Nb diffusion along the Rh(111)/Ti-terminated TiN(111) coincidence interface, matched at 16:13 surface cells, rotated by 13.9°, TiN strained by -0.4% and -0.4%; r²SCAN (remark: this method missed its lab check; an idealized interface); energy of substitutional Nb relative to the lowest-energy Nb configuration there: 0.00 eV